First-principles data

compound	space group	functional	electron Frohlich coupling	electron polaron binding [meV]	electron polaron mass [m_e]	hole Frohlich coupling	mean longitudinal polar phonon [meV]
rhombohedral Ba₃BiO₆Sr	R3̄	DFT (r2SCAN)	3.55	179	2.6	6.42	48